Calculated properties

| crystal | space group | functional | result | expt. |
|---|---|---|---|---|
| zinc antimonate | P-31m | GGA-PBEsol | G_Hill 54.10 GPa; Hill-averaged Young's modulus 143.4 GPa; elastic constant C11 288.4 GPa; elastic constant C12 145.8 GPa; elastic constant C13 75.04 GPa; elastic constant C33 156.8 GPa | - |
| rocksalt strontium oxide | Fm-3m | optB88-vdW | bulk modulus B 98 GPa | bulk modulus 88 GPa (ultrasonics) |